Calculated properties

Q: What does DFT-PBE give for the tantalum cobalt germanide TaCoGe (Pnma, #62)?
A: The mass density is 12.26 g/cc, the E_compound − E_competing phases is -110 meV atom⁻¹, the atomisation energy per atom is 6.05 eV/atom and the DOS at the Fermi level is 0.25 per eV per atom.

Task: estimate the DFT-PBE result for Lu2BiO4Cl (Cmcm).
Answer: mass density 8.53 g/cc, E_compound − E_competing phases 93 meV atom⁻¹ and atomisation energy per atom 5.68 eV/atom

When Na4CoO4 (triclinic, P-1) is measured, the density is 2.87 g/cm³ (directly measured, not X-ray density).
Q: What does DFT (r2SCAN) give for the sodium cobalt oxide Na4CoO4 (P-42_1c, #114)?
A: The mass density is 3.09 g/cc, the E_compound − E_competing phases is 43 meV atom⁻¹ and the atomisation energy per atom is 3.74 eV/atom.

Task: estimate the DFT-PBE result for LiGa (Fd-3m).
Answer: mass density 4.17 g/cc, E_compound − E_competing phases -17 meV atom⁻¹, atomisation energy per atom 2.44 eV/atom and DOS at the Fermi level 0.162 per eV per atom

Q: What does DFT (r2SCAN) give for the platinum aluminum boride Pt15Al4B (P4mm, #99)?
A: The mass density is 16.60 g/cc, the E_compound − E_competing phases is 86 meV atom⁻¹, the atomisation energy per atom is 5.84 eV/atom and the DOS at the Fermi level is 0.73 per eV per atom.

Task: estimate the DFT (r2SCAN) result for the mercury telluride Hg3Te2 (P2_1, #4).
Answer: mass density 8.13 g/cc, E_compound − E_competing phases 24 meV atom⁻¹ and atomisation energy per atom 1.32 eV/atom

Q: What does DFT (r2SCAN) give for GdHg3 (P63/mmc)?
A: The mass density is 13.22 g/cc, the E_compound − E_competing phases is -44 meV atom⁻¹, the atomisation energy per atom is 1.76 eV/atom and the DOS at the Fermi level is 0.48 per eV per atom.

Q: What does DFT (r2SCAN) give for intermetallic Ni2FeGa (Fm-3m, #225)?
A: The mass density is 8.68 g/cc, the E_compound − E_competing phases is 29 meV atom⁻¹, the atomisation energy per atom is 4.44 eV/atom and the DOS at the Fermi level is 0.92 per eV per atom.

Q: What does HSE06+D3 give for Hf2CCl2 (P-3m1, #164)?
A: The mass density is 8.53 g/cc.

Task: estimate the DFT-PBE result for the lithium actinium telluride LiAcTe2 (Fm-3m, #225).
Answer: mass density 6.54 g/cc, E_compound − E_competing phases 186 meV atom⁻¹ and atomisation energy per atom 3.75 eV/atom

Task: estimate the DFT (r2SCAN) result for KPtO2 (P2/m).
Answer: mass density 7.71 g/cc and atomisation energy per atom 4.11 eV/atom

Task: estimate the DFT (r2SCAN) result for the titanium cobalt hydride TiCoH4 (Cmcm, #63).
Answer: mass density 4.74 g/cc, atomisation energy per atom 3.27 eV/atom and DOS at the Fermi level 0.36 per eV per atom

Q: What does DFT (r2SCAN) give for Tl3Sb4O12 (R-3, #148)?
A: The mass density is 6.94 g/cc, the atomisation energy per atom is 4.02 eV/atom and the DOS at the Fermi level is 0.195 per eV per atom.

Q: What does DFT-PBE give for the lead indium bromide Pb2InBr5 (I4/mcm, #140)?
A: The mass density is 5.80 g/cc, the E_compound − E_competing phases is 22 meV atom⁻¹ and the atomisation energy per atom is 2.74 eV/atom.

Task: estimate the r²SCAN+U result for the zinc aluminum chromium oxide ZnAlCrO4 (Imma, #74).
Answer: mass density 5.01 g/cc and E_compound − E_competing phases 2 meV atom⁻¹

Q: What does r²SCAN+U+rVV10 give for the cobalt technetium chloride CoTcCl6 (P2/m, #10)?
A: The mass density is 3.31 g/cc and the E_compound − E_competing phases is 27 meV atom⁻¹.